First-principles data

| crystal | system | theory | remark | infrared intensity (per cell, field normal to the surface) [km/mol] |
|---|---|---|---|---|
| amorphous SiO2 with 4.1 OH per nm² | band of the antisymmetric C-H stretch of CH3 bonded to C (2 modes per cell) at the reacting site after the step O-H* + Si(nPr)(OMe)3 → O-Si(nPr)(OMe)2* + MeOH, 1.5 nm² cell | PBEsol | not checked against measurements; one small patch, and a learned potential made the glass; the product may have lower forms | 6.3 |
| clean Si(001)-2×1 | band of the P-H stretch of PH2 bonded to Si (2 modes per cell) at the reacting site after the step PH3(g) → PH2* + H* (at the two atoms of one dimer (bare Si and bare Ge)), 2.4 nm² cell | rev-vdW-DF2 | not checked against measurements; the product may have lower forms | 3.0 |
| OH/H-terminated Ge(100)-(2×1) (one of each per dimer, all OH on the same side of the dimer row) | band of the Ge-O stretch of O bonded to Ge and Mo (mixed with the skeletal bend at Mo bonded to Cl and three O; one mode per cell) at the reacting site after the step O-H* + MoO2Cl2 → O-MoO2Cl* + HCl, A$_{cell}$ = 1.3 nm² | rev-vdW-DF2 | not checked against measurements; the product may have lower forms | 0.8 |
| β-Si3N4(0001) with 6.0 NH2 and 6.0 NH per nm² | band of the umbrella of CH3 bonded to Si (2 modes per cell) at the reacting site after the step N-H* + SiMe2(NMe2)2 → N-SiMe2(NMe2)* + HNMe2, 1.5 nm² cell | r2SCAN+rVV10 | not checked against measurements; the product may have lower forms | 3.3 |
| OH-terminated α-Al$_2$O$_3$(0001) with 15.3 bridging OH nm⁻² | band of the rock of CH3 bonded to Si (the 3rd highest in wavenumber of 3 such; one mode per cell) at the reacting site after the step O-H* + SiMe3Cl → O-SiMe3* + HCl, A$_{cell}$ = 1.4 nm² | PBEsol | not checked against measurements; the product may have lower forms | 0.2 |
| hydroxylated monoclinic HfO$_2$($\bar{1}$11) with terminal and bridging OH densities of 2.3 and 2.3 nm⁻² respectively | band of the symmetric N-C stretch of CH3 bonded to N (mixed with the rock of CH3 bonded to N; one mode per cell) at the reacting site after the step O-H* + SiMe2(NMe2)2 → O-SiMe2(NMe2)* + HNMe2, A$_{cell}$ = 1.3 nm² | rev-vdW-DF2 | not checked against measurements; the product may have lower forms | 16 |